| Compound | Space group | System | Theory | Remark | Surface energy [J/m²] |
|---|---|---|---|---|---|
| Cu5Sn | Cmmm | (100)-oriented surface, slab thickness = 5.7 Å | r2SCAN+SOC | doubtful: it includes the strain energy of another functional's geometry | 1.31 |
| Zr6C3O2 | C2/m | (110) surface, 9.4 Å film | GGA-PBEsol | - | 2.68 |
| La6NO5 | C2/m | (010) surface, 5.4 Å film | HSE | doubtful: it includes the strain energy of another functional's geometry | 1.27 |
| Fe2PtNi | R-3m | (11-20)-oriented surface, slab thickness = 6.5 Å | HSE | doubtful: it includes the strain energy of another functional's geometry | 1.65 |